Simulation summary

Task: estimate the PET-MAD-S 1.6 (machine-learned potential) result for Cu5Hg [No. 189].
Answer: frequency of the lowest Γ-point optical mode (negative values denote imaginary frequencies) 98.80 cm⁻¹

Q: What does SCAN give for GeLi2Se4Sr [No. 121] (at 0.5 GPa)?
A: The mean atomic volume is 23.9 Å3/atom.

Task: estimate the r2SCAN+D3(BJ) result for C6H8N2 [P21/c] (at 6 GPa).
Answer: frequency of the lowest Γ-point optical mode (negative values denote imaginary frequencies) 103.3 cm⁻¹

Q: What does r2SCAN+D3(BJ) give for W3MoSe4Te4 [Cm]?
A: The mean atomic volume is 23.3 Å3/atom.

Q: What does BEEF-vdW give for In5N3P2 [No. 160]?
A: The calculated band gap is 0.00 eV.

Task: estimate the r2SCAN result for Fe2GaInMn4 [No. 47] (on the lattice of Mn4Fe2AlGa).
Answer: calculated band gap 0.00 eV

Q: What does PET-OMat-S (machine-learned potential) give for HgSSnTe [No. 119]?
A: The frequency of the lowest Γ-point optical mode (negative values denote imaginary frequencies) is -112.8 cm⁻¹.

Q: What does optB88-vdW give for CrRu5Si4 [No. 123] (remark: not the ground state)?
A: The DOS within ~0.2 eV of E_F is 0.406 states/eV per atom and the highest spin magnetic moment among all atomic sites is 2.063 μ_B.